{"formula": "reaction TiCpNCl* → TiCpN* + Cl* on N/Ti-terminated TiN(100)", "xc": "r2SCAN+rVV10//rev-vdW-DF2", "remark": "this method puts whole depositions too far uphill", "reaction energy E_rxn, non-interacting separate adsorbates [eV]": 0.78}
{"formula": "In-Ga-Zn oxide (amorphous, 1:3:6 metal atomic ratio)", "case": "O atom (of those within 4 Å) whose 1s level changes most at an O vacancy (charge +2)", "xc": "r2SCAN with a full core hole", "remark": "such values missed their lab check; a learned potential made the glass; some sites aren't minima in HSE06; some sites include a lasting rearrangement of the glass", "O K-edge onset shift relative to the same atom without the defect, averaged over the 3 sites bonded to 2 Ga and 1 Zn [eV]": -0.21, "shift of the onset of the O K-edge absorption (relative to the same atom without the defect, mean over the 3 sites where it's bonded to 1 In, 1 Ga and 1 Zn) [eV]": -0.17, "shift of the onset of the O K-edge absorption (relative to the same atom without the defect, mean over the 4 sites where it's bonded to 1 In, 1 Ga and 2 Zn) [eV]": -0.04, "mean O K-edge XAS centroid shift over 17 sites, relative to the same atom in the defect-free structure [eV]": -0.01, "ΔE_centroid (O K-edge XAS, same atom with defect minus without, min over 17 sites) [eV]": -0.49, "change in centroid energy of an atom's O K-edge absorption on introducing the defect, highest of 17 sites [eV]": 0.38}
{"formula": "hafnium mononitride (HfN)", "sg": "#225", "case": "interstitial W (Wᵢ) diffusion", "xc": "DFT (r2SCAN)", "QTAIM charge of W in the ground-state configuration [e]": 0.26, "m_W, lowest-energy state [μB]": 0.0, "ground-state relaxation volume [Å³]": 27.6, "shortest W–N interatomic distance in the most stable configuration [Å]": 2.03, "shortest W–Hf interatomic distance in the most stable configuration [Å]": 2.28}
{"formula": "amorphous SiO₂ with 4.1 OH/nm²", "case": "band of the Si-O stretch of OH bonded to Si (mixed with the motion of the slab's own bonds; the lower in wavenumber of 2 such; one mode per cell) at the reacting site after the step O-H* + Hf(NEtMe)4 → O-Hf(NEtMe)3* + HNEtMe, A_cell = 1.5 nm²", "xc": "rev-vdW-DF2", "remark": "not checked against measurements; one small patch, and a learned potential made the glass; the product may have lower forms", "integrated IR absorption intensity per cell, polarised along the surface normal [km/mol]": 4.7}
{"formula": "splitting of surface-bound SiH₃I into adsorbed SiH₃ and one iodine adatom on the silicon-terminated (111) face of C54-structure TiSi₂ precovered with 15.4 extra silicon atoms per square nanometer", "case": "lateral cell area: 1.36 nm²", "xc": "optB88-vdW//rev-vdW-DF2", "remark": "the same calculation in rev-vdW-DF2 missed its lab check on clean surfaces' barriers; the surface itself rearranges; the layer is metastable; the clean surface's value is doubtful", "coverage-induced shift of the transition-state energy from its clean-surface value, both relative to the gas phase [eV]": 0.02}
{"formula": "gas-phase dissociative electron attachment e⁻ + Mo(CO)3(CNMe) → Mo(CO)3⁻ + CNMe", "case": "CNMe: methyl isocyanide", "xc": "B2GP-PLYP-D3(BJ)//ωB97X-D3(BJ)", "remark": "not checked against measurements", "thermochemical threshold Eth(0 K) [eV]": 0.55}
{"formula": "unbroken, regular Si-O bond in the vicinity of the a-SiO₂-on-a-InGaZnO₄ interface (model no. 2)", "case": "2.1 Å into the amorphous SiO2 from interface 1, total charge 0, reaction: Si-O + HF → Si-F + H-O", "xc": "RPBE", "remark": "one path at one site in one model; may include a change elsewhere in the stack; not checked against measurements", "forward barrier height [eV]": 1.77, "energy of the transition state relative to the final state [eV]": 0.74, "energy of the final state relative to the initial state [eV]": 1.03}
{"formula": "ruthenium monosilicide (RuSi)", "sg": "#221", "case": "vacancy on the Si sublattice", "xc": "DFT-PBEsol", "remark": "the same calculation in r2SCAN missed its lab check on diffusion in compounds", "migration energy [eV]": 1.99, "Q (formation plus migration), stoichiometric crystal at 300 °C [eV]": 2.84}
{"formula": "the intermediate in the aqueous cleavage of the Si-N bond of Si(NH2)2F-NHSiH3 (a cluster model of silicon nitride) by F⁻", "case": "no further explicit waters, etchant at 1 mol/L, associative path; at this point: adduct", "xc": "ωB97M-V/SMD//B3LYP-D4", "Wiberg index of the scissile Si–N bond to the leaving group": 0.69, "IAO charge on the central Si atom [e]": 1.82, "IAO-derived partial atomic charge on the N being displaced [e]": -1.20}
{"formula": "sinoite (disilicon dinitride oxide)", "case": "defect pair of a P-on-Si substitution and an interstitial H atom, charge 0, C1 symmetry, local vibrational mode: the 2nd highest of 4, a bend or wag of H across its bond to P", "xc": "HSE06 at r2SCAN's lattice", "wave number within the harmonic approximation [1/cm]": 1416}
{"formula": "pre-reactive complex of the abstraction Nb(CH₃O)₅ + H → Nb(CH₃O)₄(HCHO) + H₂ in the gas phase", "case": "in the doublet electronic state", "xc": "r2SCAN-D4//ωB97X-D3(BJ)", "remark": "not checked against measurements", "enthalpy at 298 K with respect to the infinitely separated reactants [kJ/mol]": -3.0}
{"formula": "A15 V3Sb", "sg": "Pm-3n", "case": "r2SCAN structure", "xc": "PBEsol + Boltzmann transport with a constant mean free path", "remark": "not checked against measurements", "three-axis average of the transverse orbital MR at a field-mean free path product of 100 T nm [%]": 4.1, "three-axis average of the transverse orbital MR at a field-mean free path product of 1000 T nm [%]": 90, "longitudinal Lorentz-force magnetoresistance Δρ/ρ0 (three-axis mean, B × mean free path = 100 T nm) [%]": 1.3, "longitudinal Lorentz-force magnetoresistance Δρ/ρ0 (three-axis mean, B × mean free path = 1000 T nm) [%]": 17}